compound; space group; system; theory; result
CaP (calcium monophosphide); C2/m, No. 12; -; DFT-PBEsol; "density of states within about 0.2 eV of the Fermi level 0.155 states/eV per atom; mean Fermi velocity 3.832 10⁵ m/s"
VSn2Se4Te2; C2/m; on the lattice of VPt2Se4Te2; r2SCAN+SOC; "density of states within about 0.2 eV of the Fermi level 0.504 states/eV per atom; largest spin moment on one atom 1.882 μB; largest orbital moment on one atom, in size 0.054 μB"
YCo₂BGe; I4mm, No. 107; -; DFT-PBEsol; "density of states within about 0.2 eV of the Fermi level 0.470 states/eV per atom; shear modulus (Hill average) 98.86 GPa; Young's modulus (Hill average) 241.6 GPa; elastic constant C11 294.1 GPa; elastic constant C12 112.9 GPa; elastic constant C13 99.99 GPa"
ZnSe (zinc selenide); P6₃/mmc, No. 194; -; DFT-PBEsol; "density of states within about 0.2 eV of the Fermi level 0.164 states/eV per atom; mean Fermi velocity 3.534 10⁵ m/s; energy relative to the zinc blende structure 272.2 meV/atom"
InRhTe2; R-3m; -; MS1; "density of states within about 0.2 eV of the Fermi level 0.529 states/eV per atom; mean Fermi velocity 5.048 10⁵ m/s"
HfMoB4; P6/mmm; -; hybrid DFT (HSE06); density of states within about 0.2 eV of the Fermi level 0.282 states/eV per atom
NbTaMo₄; Cmmm, No. 65; -; r2SCAN+rVV10; density of states within about 0.2 eV of the Fermi level 0.407 states/eV per atom
TaIr; Pnma, No. 62; -; rev-vdW-DF2; density of states within about 0.2 eV of the Fermi level 0.548 states/eV per atom
Ba₂TiS₂Te₂; I4/mmm, No. 139; in the Ba₂ZrS₂Te₂ lattice; MGGAC; density of states within about 0.2 eV of the Fermi level 0.118 states/eV per atom
CsKAsF₆; P3m1, No. 156; -; hybrid DFT (HSE06); "density of states within about 0.2 eV of the Fermi level 0.450 states/eV per atom; shear modulus (Hill average) 6.50 GPa; Young's modulus (Hill average) 16.40 GPa; elastic constant C11 29.90 GPa; elastic constant C12 11.68 GPa; elastic constant C13 6.98 GPa"
Sn₂SeTe; Pmmn, No. 59; in the Pb₂SeTe lattice; WC; density of states within about 0.2 eV of the Fermi level 0.102 states/eV per atom
HfNbAg; P4/nmm; -; mBEEF; density of states within about 0.2 eV of the Fermi level 0.784 states/eV per atom
Ru₂NiAl₃; P3̄m1, No. 164; (0001) in-plane biaxial strain of +1.5%; DFT (LDA); density of states within about 0.2 eV of the Fermi level 0.240 states/eV per atom
CaPdPtGa₂; I4̄m2, No. 119; -; SCAN; density of states within about 0.2 eV of the Fermi level 0.451 states/eV per atom
Hf₂AgCu; P4/mmm, No. 123; -; DFT (r2SCAN); "density of states within about 0.2 eV of the Fermi level 1.010 states/eV per atom; mean Fermi velocity 4.216 10⁵ m/s; Drude plasma energy (mean over directions) 5.813 eV; Drude plasma energy (in the basal plane) 6.256 eV; Drude plasma energy (along c) 4.806 eV; resistivity times mean free path, ρλ (mean over directions) 7.162 10⁻¹⁶ Ω m²"
Ca2InGaP2; P4mm; at 3 GPa; DFT (r2SCAN); density of states within about 0.2 eV of the Fermi level 0.236 states/eV per atom